| formula | case | functional | remark | result |
|---|---|---|---|---|
| Co(0001) with adsorbed CH₃C(O)NC | - | optB88-vdW//rev-vdW-DF2 | the same calculation in rev-vdW-DF2 missed its lab check | formation energy relative to CH₄(g), NH₃(g), H₂O(g) and H₂(g) 3.37 eV |
| CHCHC(CHC)CHC adsorbed on Ni(111) | - | RPBE//rev-vdW-DF2 | the same calculation in rev-vdW-DF2 missed its lab check | formation energy w.r.t. CH₄(g) + H₂(g) 10.81 eV |
| Ru(10-15) with adsorbed CH₂CHC(C)O | - | RPBE//rev-vdW-DF2 | the same calculation in rev-vdW-DF2 missed its lab check | formation energy w.r.t. CH₄(g) + H₂O(g) + H₂(g) 4.56 eV |
| Ga vacancy near the interface of Al2O3 on GaN(0001) | 3.4 Å into the GaN from interface 1, the Ga face, (0001), of GaN against Al2O3, at a site bonded to 4 N, Fermi level at the VBM of GaN, against α-Ga | HISS | one site in one model; not converged with the cell's size; a hybrid's energy for a metal is a doubtful reference; not checked against measurements | defect formation energy E_f for q = -3 14.23 eV |